First-principles data

1. ZrHf$_2$CN$_2$ in I4mm, no. 107: HSE06 calculated E$_g$ 0.00 eV
2. intermetallic HgCu in R-3m, no. 166: PBEsol V/N 15.7 Å^3/atom
3. PbSnSe2 in P4/nmm: PET-MAD-S 1.6 (machine-learned potential) formation energy from the elements -0.55 eV per atom
4. hafnium sulfide HfS$_2$ in C2/m, no. 12: HSE06+D3(BJ) V/N 21.5 Å^3/atom
5. Be2Zn2S3Se in Pm: PET-OMat-S (machine-learned potential) (remark: without LO-TO splitting) highest-frequency Γ mode without LO–TO splitting 527 cm-1
6. CuGa3Sb2Te2 in P-4m2: r²SCAN+rVV10 calculated minimum vertical band gap 0.211 eV
7. SnAu$_2$GeTe$_4$ in Fmm2, no. 42: r2SCAN V/N 32.1 Å^3/atom
8. Ti$_3$STe$_5$ in P3m1, no. 156, using the Hf$_3$STe$_5$ cell parameters: BEEF-vdW electronic DOS in a window of about ±0.2 eV centered on the Fermi energy 0.592 states/eV per atom
9. infinite-layer CuSrO$_2$ in P4/mmm, no. 123: r2SCAN formation energy from the elements -1.93 eV per atom
10. GaZn$_2$PN$_4$ in I-4, no. 82: PBEsol frequency of the lowest Γ-point optical mode (negative values denote imaginary frequencies) 169.3 cm-1, mean high-frequency relative permittivity 5.526, directionally averaged long-wavelength refractive index 2.351, optical birefringence (extraordinary minus ordinary) -0.013
11. GaIn$_3$Se$_3$S in R3m, no. 160: r²SCAN+D3(BJ) V/N 27.5 Å^3/atom
12. intermetallic Ti$_3$Mo$_2$Ni in P4/mmm, no. 123: PET-OMat-S (machine-learned potential) C44 9.29 GPa, Poisson's ratio (Hill) 0.435, v$_L$ (polycrystal) 5.090 km s⁻¹, transverse wave speed c$_T$ in a polycrystalline solid 1.720 km s⁻¹, Debye characteristic temperature from elastic data 235.6 K
13. thallium magnesium copper sulfide TlMgCuS$_2$ in P2/c, no. 13, pressurized to 1.5 GPa: HSE06 calculated minimum vertical band gap 2.641 eV
14. In$_2$SbGaAlAs$_5$ in Cm, no. 8: HSE06 harmonic average of the effective mass of holes over crystal directions 0.442 mₑ
15. Rh5Pd in P4/mmm: r2SCAN formation energy from the elements 0.03 eV per atom
16. barium ruthenium nitride Ba$_2$RuN$_2$ in I4/mmm, no. 139: LDA V/N 21.4 Å^3/atom
17. lanthanum germanide La$_3$Ge in Pm-3m, no. 221: r2SCAN V/N 29.2 Å^3/atom
18. intermetallic Sr$_6$Mg$_3$Zn$_2$Cu in Cmmm, no. 65: PBEsol V/N 30.9 Å^3/atom
19. intermetallic Pt$_2$Au in Immm, no. 71: PBEsol V/N 15.7 Å^3/atom
20. strontium calcium oxide Sr$_3$CaO$_4$ in P-43m, no. 215: rigid-ion Morse (force field) G$_{Hill}$ 5.92 GPa, E$_{VRH}$ 17.13 GPa, maximum zone-centre vibrational frequency of the computational cell 429.7 cm-1, mixing energy relative to CaO and SrO in the F-43m structure 6.051 meV/atom, Poisson's ratio (Hill) 0.448, v$_L$ (polycrystal) 4.234 km s⁻¹
21. tetragonal Ca2 N1 Ni1 Pt1 in P4/mmm: PBEsol product of resistivity and electron mean free path in the ab plane 99.15 10⁻¹⁶ Ω m², out-of-plane (c-axis) ρλ product 7.154 10⁻¹⁶ Ω m², Poisson's ratio (Hill) 0.275, v$_L$ (polycrystal) 4.886 km s⁻¹, transverse wave speed c$_T$ in a polycrystalline solid 2.721 km s⁻¹, Debye characteristic temperature from elastic data 351.6 K
22. PdAg in Fd-3m: PBEsol V/N 15.5 Å^3/atom
23. Pb$_4$SSe$_2$Te in P2/m, no. 10, (001) in-plane biaxial strain of +1.6%, no out-of-plane cell relaxation: GFN1-xTB (tight binding) frequency of the lowest Γ-point optical mode (negative values denote imaginary frequencies) -103.2 cm-1
24. intermetallic FeRh in Pmma, no. 51: PBEsol (remark: not the ground state) calculated E$_g$ 0.00 eV